| crystal | space group | system | method | surface energy [J/m²] |
|---|---|---|---|---|
| Tl2ZnSnTe4(110) | I-42m, tetragonal | - | r2SCAN+rVV10 | 0.3 |
| Sc3Ni3Zn(010) | Cmcm, orthorhombic | no spin | DFT (r2SCAN) | 1.6 |